Computed values

1. MgO (Fm-3m), Ga on Mg's site next to a vacancy of Mg, in its lowest form at each charge: HSE06 (remark: not checked against measurements) relaxation volume (charge +1, Fermi level at the valence band top) 0.9 Å³, relaxation volume (charge +1, Fermi level at the conduction band bottom) 11.2 Å³
2. Ru (P63/mmc), random substitution of ruthenium by iridium, N_defects/N_sites = 25.0/100: PBEsol density of states at the Fermi level 0.70 states/(eV atom)
3. one cesium atom on an unsupported 1T-PtSe2 monolayer with two selenium vacancies, one on each side, at the closest possible distance, saddle-point geometry for through-sheet diffusion: r2SCAN+rVV10 distance from the sheet's mid-plane 0.43 Å, Bader charge of Cs 0.79 e, Hirshfeld moment of Cs 0.02 μB, net spin moment 1 μB, shortest Cs-Pt distance 3.04 Å, shortest Cs-Se distance 3.62 Å
4. diffusion of the interstitial Cu in bulk WC-type TaN: RPBE (remark: not checked against measurements; a path might leave an antisite behind) migration barrier 3.78 eV
5. gas-phase dissociation BBr3(NHMe2)⁻ (in loosely held pieces) → BBr2(NHMe2) + Br⁻: ωB97M-V//ωB97X-D3(BJ) (remark: not checked against measurements) dissociation energy at 0 K 1.32 eV
6. EtSH adsorbed on diamond(111), with one H on each top C atom, non-dissociative adsorption, θ = 1.14 nm⁻²: r2SCAN+rVV10 (remark: not checked against measurements) adsorption energy (negative if bound) -0.31 eV
7. bare (11-20) face of 4H-SiC, surface C atom (bonded to H and 3 Si; 0.1 Å below the adsorbate-free surface's top heavy atom) beside reacted acetic acid (split into C2H3O2 (on C and Si) and H (on C)), θ = 0.93 nm⁻²: r2SCAN+rVV10 (remark: other products may be lower) bond length C-H 1.09 Å, shortest bond length C-Si 1.80 Å, longest bond length C-Si 1.89 Å
8. NH2NH adsorbed on a (211) iridium surface already carrying 1.6 acetylacetonate groups per square nanometer, 1.82 nm² cell, acac: acetylacetonate: rev-vdW-DF2 (remark: this method missed its lab check on clean surfaces; the layer rearranges into a higher form than its reference, and a lower one may exist; the layer has a lower arrangement that the search missed; the search may have missed a lower arrangement of the layer) formation energy (against NH3(g) and H2(g)) 0.20 eV
9. gallium zinc oxide (amorphous, 1 Ga per 1 Zn), O atom (bonded to 1 Ga and 2 Zn; 2.90 Å from the defect) at an O vacancy holding one H (charge +1; as H on metal; the missing O was bonded to 1 Ga and 2 Zn; nearest metals Zn at 1.7 Å, Zn at 2.0 Å, Ga at 2.9 Å, Ga at 3.0 Å and Ga at 3.4 Å): LAK on r2SCAN geometries (remark: such values missed their lab check; a learned potential made the glass) quadrupole coupling C_Q of ¹⁷O 4.58 MHz
10. gas-phase oxidative addition Ru(cymene) + HF → RuH(cymene)F, cymene: p-cymene: r2SCAN-D4//ωB97X-D3(BJ) (ωB97X-V for some structures) (remark: the same calculation in ωB97M-V missed its lab check on transition metals' reaction enthalpies) reaction enthalpy at 298 K -210.1 kJ/mol
11. Si0.5Ge0.5(100)-(2×1), with one Cl on each dimer atom, etch step H(g) → H (on its neighbour Si), with the surface's Si-Si parted (the first reaction of H• near the Si-Si back bond of (*GeCl)(*Si)2SiCl), near the site: one Si atom starts bonded to Si at 2.36, Si at 2.36, Si at 2.39, Ge at 2.41 Å, 1.22 nm² cell: r2SCAN+rVV10 (remark: one random arrangement of the alloy) length of the new Si-H bond in the product 1.51 Å
12. hexagonal CdS, Te-for-S substitution: DD-RSH-CAM transition level above valence band (+2/0) 0.33 eV, transition level below conduction band (+2/0) 2.48 eV
13. hydrogenated amorphous silicon carbide (SiC:H) with 42% H (modelled as Si40C44H60), reaction Si-H + HBr → Si-Br + H2 of one molecule with one Si-H bond, at one 1.5 Å bond picked for a low transition state, with the attacked Si bonded to 1 H and 3 C, and the leaving H to 1 Si: r2SCAN+rVV10 (remark: barely checked against measurements; the glass is a bond-switching model; probably about 0.2 eV too low, to judge by coupled cluster on molecules) transition-state energy (relative to the free gas and the empty glass) 0.43 eV
14. interstitial H in amorphous In2O3 (in cells of 150 atoms), averaged over samples, EF at the CBM, relative to ½H2: r2SCAN (remark: a learned potential made the glass; not checked against measurements) formation energy at the most stable site (charge +1) -1.79 eV, formation energy at the most stable site (charge -1, counting only the hydride at -1) 1.42 eV
15. reconstructed, unterminated β-Si3N4(0001) slab, one impact of a neutral 50 eV Ar atom, perpendicular incidence, impact site 0.1 Å from the centre of the largest hollow among the top atoms, path missing N (1.7 Å below the top) by 0.24 Å and Si (1.9 Å below the top) by 1.54 Å, slab temperature 0 K: r2SCAN molecular dynamics (remark: one trajectory, not a mean) closest approach of the projectile to any N atom 1.45 Å, closest approach of the projectile to any Si atom 1.75 Å, greatest recoil energy of any of the slab's Si atoms 5.18 eV, greatest recoil energy of any of the slab's N atoms 15.02 eV
16. bromellite (BeO), Gd-for-Be substitution, Δμi = 0 for all elements, relative to the elemental phases: HSE06 (remark: the guest's 4f shell is frozen; not checked against measurements) formation energy with Fermi level at valence band top (charge -3) 32.70 eV
17. clean InN(10-10), reaction SiH4(g) → SiH3* + H* (dissociative adsorption; SiH3 goes to the In atom and H to the N atom) at two top atoms that face each other across a trough (bare In and bare N), 1.61 nm² cell: transition-state theory on RPBE//r2SCAN+rVV10 (remark: r2SCAN+rVV10 missed its lab check on barriers; a lower path may exist) log10 of the rate of crossing the barrier in s⁻¹ (from the gas at 1 Torr, per free site, 400 °C) -1.0, log10 of the rate of crossing the barrier in s⁻¹ (from the gas at 1 Torr, per free site, 550 °C) -0.2, log10 of the rate of crossing the barrier in s⁻¹ (from the gas at 1 Torr, per free site, 700 °C) 0.4
18. cobalt adatom on gold (100): transition-state theory on RPBE with r2SCAN+rVV10's prefactor (remark: the same calculation in r2SCAN+rVV10 missed its lab check on barriers; the prefactor is assumed, and may be tenfold off) rate per path of exchange with a surface atom (25 °C) 3.1e+10 s⁻¹, rate per path of exchange with a surface atom (100 °C) 8.4e+10 s⁻¹
19. ScAl3 (Pm-3m), random distribution of interstitial hydrogen, 2.9 per 100 host sites, initial site from a DFT search: r2SCAN on PBEsol geometries (remark: the interstitials may not be on their most stable site) change in energy per interstitial (if begun instead on the site that a learned potential chose) -0.01 eV
20. zinc-blende InP (F-43m), C on P's site next to Cd on In's site, charge -1, spin 1/2, about C3v symmetry, nucleus: In with 1 C at 2.23 Å and 3 P at 2.59 to 2.61 Å, 2.23 Å from the atom with the most spin, mean of 3 alike: r2SCAN on HSE06 geometries (remark: the isotropic part lacks core polarization; in a test radical the isotropic part was over 25% off the all-electron value) isotropic ¹¹⁵In hyperfine coupling a -152 MHz, axial ¹¹⁵In hyperfine coupling b (A∥ = a + 2b) -3.84 MHz
21. Nb diffusion along the Σ17 (530)[001] symmetric tilt grain boundary in bcc Mo: r2SCAN (remark: this method missed its lab check; may depend on the cell's width) migration barrier of the Nb interstitial or interstitialcy (along [3-50]) 2.13 eV
22. α-AlF3(01-12) with one added AlF3 unit, ligand transfer F* + BCl3 → Cl* + BFCl2, which hands Cl to the added Al atom (originally bonded to 5 F; already with 1 Cl in place of as many F), 1.92 nm² cell: rev-vdW-DF2//r2SCAN+rVV10 (remark: not checked against measurements) adsorption energy before reaction (negative if bound) -0.84 eV, reaction energy (from the separated reactants to the separated products) -0.05 eV, reaction energy (from the separated reactants to the adsorbed products, before desorption) -0.54 eV, desorption energy of the gaseous product 0.49 eV
23. cubic SrTiO3 (Pm-3m) doped with Cl on 4.17% of the O sites (2.1×10²¹ cm⁻³), neutral dopants in a periodic supercell, undoped r2SCAN lattice parameters, without SOC: HSE06 on r2SCAN geometries (remark: not checked against measurements; forms that distort the whole host were lower) Fermi level above the conduction band edge (undoped host with as many electrons in rigid bands) 0.242 eV, density of states at the Fermi level (undoped host with as many electrons in rigid bands) 1.5e+22 per eV per cm³
24. the transition state of the gas-phase reaction MoH2Cp2 + SiF(OSiH3)3 → MoH2CpF + Si(OSiH3)3(cyclo[CHCHCHCHCH]), singlet path; second reactant: a molecular model of a fluoride; surface modeled: silica: ωB97X-D3(BJ) Si-C distance (forming bond) 1.97 Å, Si-C Mayer bond order (forming bond) 0.81